[LDA] InGaSSe [P3m1], sheet, 1 layer (remark: doubtful: it includes the strain energy of another functional's geometry): enthalpy of formation = -0.49 eV per atom
[PBE] PbCdTe2 [R-3m, no. 166]: a-axis lattice constant = 4.507 Å, c lattice constant = 21.73 Å
[r2SCAN] W3Mo2 [C2/m], (001) surface, 14.9 Å film: N(E) within ~0.2 eV of EF = 0.591 states/eV per atom
[rigid-ion Morse (force field)] ZrO2 [P4_2/nmc, no. 137], (101) facet, 5.9 Å thick film (remark: doubtful): surface energy σ = 1.58 J/m² [lab value: ZrO2 (tetragonal, P42/nmc): mean surface energy = 0.9 J/m² (nanostructure, surface enthalpy, nanocrystalline samples, area from XRD crystallite size, oxide melt solution calorimetry)]